Computed values

Calculations on polar orthorhombic (Pca21) ZrO2 with Sn on 6.25% of the cation sites (clamped to the polar phase's (001) plane at +2% biaxial strain, in its own lowest orientation, one quasi-random Zr30Sn2O64 cell) with r2SCAN+rVV10 yield an effective CN of Sn of 5.9, a mean bond length of tin atoms of 2.091 Å, an effective CN of Zr of 6.5, a mean bond length of zirconium atoms of 2.149 Å, an effective CN of O of 3.3 and a mean bond length of oxygen atoms of 2.146 Å.